Simulation summary

Within r²SCAN + SOC, hole transport in Nb$_{2}$Co$_{2}$GaBi in I-42d (remark: The undoped crystal's own electrons and holes change the coefficient by 10 μV/K or more up to 10¹⁹ per cm³ at 900 K, and the second set's often at heavier doping and lower temperature too. Those values hang on the gap, and on giving electrons and holes the same relaxation time. HSE06 gives these bands a gap of 1.25 eV) is found to have a Seebeck coefficient (1e+18 cm⁻³ doping, 900 K) of 230 μV K⁻¹, a Seebeck coefficient (1e+19 cm⁻³ doping, 900 K) of 621 μV K⁻¹, a Seebeck coefficient (1e+20 cm⁻³ doping, 900 K) of 446 μV K⁻¹ and a Seebeck coefficient (1e+21 cm⁻³ doping, 900 K) of 254 μV K⁻¹.
Within r²SCAN + SOC, hole transport in BaAgBi in P6$_{3}$/mmc (remark: The undoped crystal's own electrons and holes change the coefficient by 10 μV/K or more up to 10¹⁹ per cm³ at 300 K, up to 10¹⁹ at 600 K and up to 10²⁰ at 900 K, and the second set's often at heavier doping and lower temperature too. Those values, of which some even have their sign reversed, hang on the overlap, and on giving electrons and holes the same relaxation time. r2SCAN can close a real gap) is found to have a Seebeck coefficient (1e+18 cm⁻³ doping, 900 K) of -52 μV K⁻¹, a Seebeck coefficient (1e+19 cm⁻³ doping, 900 K) of -36 μV K⁻¹ and a Seebeck coefficient (1e+20 cm⁻³ doping, 900 K) of 66 μV K⁻¹.
Hole transport in Cu$_{2}$InGaSe$_{4}$ in I-42m was studied in r²SCAN + SOC (remark: The undoped crystal's own electrons and holes change the coefficient by 10 μV/K or more up to 10¹⁹ per cm³ at 300 K, up to 10¹⁹ at 600 K and up to 10²⁰ at 900 K, and the second set's often at heavier doping and lower temperature too. Those values, of which some even have their sign reversed, hang on the gap, and on giving electrons and holes the same relaxation time. r2SCAN usually makes a gap too narrow. HSE06 gives these bands a gap of 0.78 eV), where its Seebeck coefficient (1e+18 cm⁻³ doping, 900 K) equals -68 μV K⁻¹, its Seebeck coefficient (1e+19 cm⁻³ doping, 900 K) equals -7 μV K⁻¹, its Seebeck coefficient (1e+20 cm⁻³ doping, 900 K) equals 267 μV K⁻¹ and its Seebeck coefficient (1e+21 cm⁻³ doping, 900 K) equals 158 μV K⁻¹.
Within r²SCAN + SOC, electron carriers in ScSbTe$_{3}$ in Pnma (remark: The undoped crystal's own electrons and holes change the coefficient by 10 μV/K or more up to 10¹⁸ per cm³ at 600 K and up to 10¹⁹ at 900 K, and the second set's often at heavier doping and lower temperature too. Those values hang on the gap, and on giving electrons and holes the same relaxation time. r2SCAN usually makes a gap too narrow. HSE06 gives these bands a gap of 0.95 eV) is found to have a Seebeck coefficient (1e+18 cm⁻³ doping, 900 K) of -135 μV K⁻¹, a Seebeck coefficient (1e+19 cm⁻³ doping, 900 K) of -394 μV K⁻¹, a Seebeck coefficient (1e+20 cm⁻³ doping, 900 K) of -249 μV K⁻¹ and a Seebeck coefficient (1e+21 cm⁻³ doping, 900 K) of -86 μV K⁻¹.
Hole transport in Sc$_{2}$S$_{3}$ in C2/m was studied in HSE06 + SOC, where its Seebeck coefficient (1e+18 cm⁻³ doping, 900 K) equals 678 μV K⁻¹, its Seebeck coefficient (1e+19 cm⁻³ doping, 900 K) equals 480 μV K⁻¹, its Seebeck coefficient (1e+20 cm⁻³ doping, 900 K) equals 289 μV K⁻¹ and its Seebeck coefficient (1e+21 cm⁻³ doping, 900 K) equals 128 μV K⁻¹.
Hole transport in Ge$_{7}$Si$_{9}$ in Pm was studied in HSE06 + SOC, where its Seebeck coefficient (1e+18 cm⁻³ doping, 900 K) equals 555 μV K⁻¹, its Seebeck coefficient (1e+19 cm⁻³ doping, 900 K) equals 412 μV K⁻¹, its Seebeck coefficient (1e+20 cm⁻³ doping, 900 K) equals 226 μV K⁻¹ and its Seebeck coefficient (1e+21 cm⁻³ doping, 900 K) equals 78 μV K⁻¹.
Within r²SCAN + SOC, hole transport in KPrS$_{2}$ in R-3m is found to have a Seebeck coefficient (1e+18 cm⁻³ doping, 900 K) of 770 μV K⁻¹, a Seebeck coefficient (1e+19 cm⁻³ doping, 900 K) of 572 μV K⁻¹, a Seebeck coefficient (1e+20 cm⁻³ doping, 900 K) of 379 μV K⁻¹ and a Seebeck coefficient (1e+21 cm⁻³ doping, 900 K) of 212 μV K⁻¹.
Hole transport in BaCaZnSb$_{2}$ in Cmc2$_{1}$ was studied in HSE06 + SOC, where its Seebeck coefficient (1e+18 cm⁻³ doping, 900 K) equals -3 μV K⁻¹, its Seebeck coefficient (1e+19 cm⁻³ doping, 900 K) equals 237 μV K⁻¹, its Seebeck coefficient (1e+20 cm⁻³ doping, 900 K) equals 176 μV K⁻¹ and its Seebeck coefficient (1e+21 cm⁻³ doping, 900 K) equals 56 μV K⁻¹.